First-principles data

| Formula | Space group | Case | Theory | Result |
|---|---|---|---|---|
| LaGd7Mo12O48 | Cm, #8 | - | r²SCAN | E_f -2.7 eV/atom |
| chalcopyrite CuInSe2 | I-42d, #122 | Na in an interstitial position (Na_{i}) | the study of a defect (r²SCAN, against HSE06's band edges) | formation energy of the defect with the Fermi level at mid-gap, under growth conditions that favour it 1.31 eV; interstitial formation energy at mid-gap (elemental reference) -0.50 eV |
| La7Ag8ScO16 | R-3m | - | B3LYP | net spin moment 0.0 Bohr magnetons per atom |
| Hf4CuGe4 | C2/m, #12 | - | r²SCAN | V/N 17 Å^3/atom |